optB88-vdW//rev-vdW-DF2 predicts that the reaction CH3CNHCH3* → CH3CNHCH2* + H* on Ni/Si-terminated NiSi(111) (remark: not checked against measurements) has an energy of reaction with all species adsorbed separately of 0.03 eV.
optB88-vdW//rev-vdW-DF2 predicts that the dissociation of adsorbed CH<sub>3</sub>C(CH<sub>2</sub>)CH<sub>2</sub> into adsorbed CH<sub>3</sub>C(CH)CH<sub>2</sub> and H on W(110) (remark: not checked against measurements) has an energy of reaction with all species adsorbed separately of -0.48 eV.
rev-vdW-DF2 gives CH<sub>3</sub>C(ads) → CH<sub>2</sub>C(ads) + H(ads) on Si-terminated NiSi<sub>2</sub>(111) (remark: not checked against measurements) an energy of reaction with all species adsorbed separately of -0.01 eV.
r2SCAN+rVV10//rev-vdW-DF2 predicts that the reaction Ru(acac)3* + O* → Ru(acac)2* + CH3C(O)2CHC(CH3)O* on Ru(0001) (acac: acetylacetonate) (remark: this method puts whole depositions too far uphill; an adsorbed state has a lower form, perhaps behind a barrier) has an energy of reaction with all species adsorbed separately of -0.82 eV.
HSE06-D3(BJ)//r2SCAN+rVV10 gives the reaction O-H* + Ru(dmpd)2 → O-Ru(dmpd)* + Hdmpd (Ru(dmpd)2 = bis(2,4-dimethylpentadienyl)ruthenium) on methylated a-SiO<sub>2</sub> slab modeling SiOCH, bearing 2.8 Si-CH<sub>3</sub> groups and 1.4 OH groups per nm² (1.45 nm² supercell) (remark: not checked against measurements; one patch of a glass that a learned potential made; the slab may have a lower form) an energy change of reaction from isolated reactants to adsorbed products of -0.53 eV, a ΔE<sub>rxn</sub> (separated reactants → separated products) of 0.87 eV and a desorption energy E<sub>des</sub> of the gas-phase product of 1.39 eV.
rev-vdW-DF2 predicts that the elementary step CCHCHCCCHC* + * → CHCHCCCHC* + C* on Ir(211) (remark: not checked against measurements) has an energy of reaction with all species adsorbed separately of -0.37 eV.
rev-vdW-DF2//r2SCAN+rVV10 gives the reaction [C6H6N]* + HfCl4 → Cl* + [C6H6N]HfCl3 at a full inhibitor layer of aniline (bound by aniline + OH* → C6H6N* + H2O; 2.7 per nm²), less one molecule per cell, on a-TiO<sub>2</sub> with a surface OH coverage of 4.1 per nm² (1.46 nm² supercell) (remark: not checked against measurements; in the adsorbed product the ligand only bridges to the surface; one patch of a glass that a learned potential made) an energy change of reaction from isolated reactants to adsorbed products of -1.06 eV.
rev-vdW-DF2 predicts that the dissociation of adsorbed MoO(NH) into adsorbed Mo(NH) and O on Mo/N-terminated β-Mo<sub>2</sub>N(001) (remark: this method puts whole depositions too far uphill; the program warned about an electronic state) has an energy of reaction with all species adsorbed separately of 1.60 eV.
ωB97M-V//r2SCAN+rVV10 gives the reaction O-Hf(NEtMe)3* + OH → O-Hf(NEtMe)2(OH)* + NEtMe (ligand's substitution by a radical; following O-H* + Hf(NEtMe)4 → O-Hf(NEtMe)3* + HNEtMe; the grafted Hf is bonded to two O of the surface) on hydroxylated monoclinic HfO2(-111), with 2.3 terminal OH and 2.3 bridging OH per nm² (1.31 nm² cell) (remark: not checked against measurements) a ΔE<sub>rxn</sub> from the separated reactants to the separated products of -1.77 eV and a reaction energy at the most stable site found, from separated reactants to separated products of -1.90 eV.
RPBE//rev-vdW-DF2 gives the reaction Rh(cyclo[CH2CH2CHCHCH2CHCHCH])(acac)* → Rh(acac)* + cyclo[CH2CH2CHCHCH2CHCHCH]* on Rh(111) (acac: acetylacetonate) (remark: this method puts whole depositions too far uphill) an energy of reaction with all species adsorbed separately of 0.11 eV.
rev-vdW-DF2 on r2SCAN+rVV10 geometries gives the reaction Si-O + HF → Si-F + H-O of one molecule with one Si-O bond in P-doped silica glass (PSG, atomic P/Si = 1/8, Si<sub>32</sub>P<sub>4</sub>O<sub>74</sub> supercell) (at a typical Si–O–Si linkage of 148°, breaking bond 1.62 Å, target Si bonded to 4 O, leaving O to 2 Si) (remark: the same calculation in r2SCAN+rVV10 missed its lab check on reaction energies; the glass is a bond-switching model) an E(product) − E(empty glass) − E(free molecule) of 0.20 eV.
RPBE//rev-vdW-DF2 predicts that the reaction CH2CN* → CH2* + CN* on Si-terminated IrSi(011) (axes b < a < c) (remark: not checked against measurements) has an energy of reaction with all species adsorbed separately of 0.71 eV.
rev-vdW-DF2//r2SCAN+rVV10 predicts that the reaction SiMe3(OMe) → SiMe3* + OMe* (SiMe3(OMe) = methoxytrimethylsilane) on a-Al<sub>2</sub>O<sub>3</sub> with a surface OH coverage of 7.2 per nm² (1.11 nm² supercell) (remark: not checked against measurements; one patch of a glass that a learned potential made; the product is barely a minimum; the slab has a lower form) has an energy change of reaction from isolated reactants to adsorbed products of 0.07 eV.
RPBE//rev-vdW-DF2 gives surface dissociation AlH(N(CH<sub>3</sub>)<sub>2</sub>)* → AlH* + N(CH<sub>3</sub>)<sub>2</sub>* on Al<sub>3</sub>Sc(111) with Al/Sc termination (remark: this method puts whole depositions too far uphill) an energy of reaction with all species adsorbed separately of 0.37 eV.
r2SCAN+rVV10 predicts that the reaction Zn(C2H5)2(g) → ZnC2H5* + C2H5* (dissociative adsorption; ZnC2H5 goes to the N atom and C2H5 to the Ga atom) at two bonded surface atoms (bare Ga and bare N) on clean GaN(10-10) (1.32 nm² cell) (remark: not checked against measurements) has an E<sub>rxn</sub> (product vs. separated reactants) of -2.77 eV.
PBE0-D3(BJ) on r2SCAN+rVV10 geometries predicts that the reaction Si-C + HBr → Si-Br + H-C of one molecule with one Si-C bond in amorphous SiCN:H with a hydrogen content of 39 at.% (simulation cell Si<sub>36</sub>N<sub>22</sub>C<sub>28</sub>H<sub>54</sub>) (average of 3 typical bonds) (remark: the same calculation in r2SCAN+rVV10 missed its lab check on reaction energies; the glass is a bond-switching model; many such bonds gave no path) has an E(product) − E(empty glass) − E(free molecule) of 0.33 eV.
optB88-vdW//rev-vdW-DF2 gives Al(CH<sub>3</sub>)ClF* dissociation to AlClF* + CH<sub>3</sub>* on Al<sub>3</sub>Ti(110)-Al (remark: this method puts whole depositions too far uphill) an energy of reaction with all species adsorbed separately of 0.44 eV.
optB88-vdW//r2SCAN+rVV10 gives the reaction [C2H5O]* + HfCl4 → Cl* + [C2H5O]HfCl3 at a full inhibitor layer of ethanol (bound by EtOH + OH* → C2H5O* + H2O; 5.6 per nm²) on Cu<sub>2</sub>O(100) with bridging OH at an areal density of 5.6/nm², standing in for copper's native oxide (1.43 nm² supercell) (remark: not checked against measurements; other bonds change too) an energy change of reaction from isolated reactants to adsorbed products of -1.19 eV.
optB88-vdW//rev-vdW-DF2 gives the reaction Al(N(CH3)2)3* + RhCl(CO)2* → Al(N(CH3)2)3Cl* + Rh(CO)2* on Al/Rh-terminated RhAl(110) (remark: this method puts whole depositions too far uphill) an energy of reaction with all species adsorbed separately of -0.53 eV.
RPBE//rev-vdW-DF2 gives the reaction Mo(C6H6)* → Mo(cyclo[CCHCHCHCHCH])* + H* on Si-terminated Mo3Si(110) (remark: this method puts whole depositions too far uphill) an energy of reaction with all species adsorbed separately of 0.80 eV.
rev-vdW-DF2 gives the reaction Ti(N(CH3)2)2(NH2)(Cp)* → Ti(N(CH3)2)(NH2)(Cp)* + N(CH3)2* on N/Ti-terminated TiN(100) (remark: this method puts whole depositions too far uphill) an energy of reaction with all species adsorbed separately of -0.59 eV.
r2SCAN+rVV10//rev-vdW-DF2 gives the reaction AlH2(N(CH3)3)* → AlH2* + N(CH3)3* on Al-terminated θ-CuAl2(001) (remark: this method puts whole depositions too far uphill) an energy of reaction with all species adsorbed separately of 0.12 eV.
optB88-vdW//rev-vdW-DF2 gives the reaction Al(N(CH3)2)3I* → Al(N(CH3)2)3* + I* on Al-terminated γ-TiAl(110) (remark: this method puts whole depositions too far uphill) an energy of reaction with all species adsorbed separately of -0.08 eV.
rev-vdW-DF2//r2SCAN+rVV10 predicts that the reaction [C6H17N2Si]* + Mo(cht)(CO)3 → [C6H17N2Si]Mo(cht)(CO)2* + CO (Mo(cht)(CO)3 = tricarbonyl(cycloheptatriene)molybdenum) at a full inhibitor layer of bis(dimethylamino)dimethylsilane (bound by SiMe2(NMe2)2 → SiC6H17N2* + ½ H2; 2.0 per nm²) on clean Mo(110) surface (1.54 nm² supercell) (remark: not checked against measurements) has an energy change of reaction from isolated reactants to adsorbed products of 0.89 eV and a ΔE<sub>rxn</sub> (separated reactants → separated products) of 1.02 eV.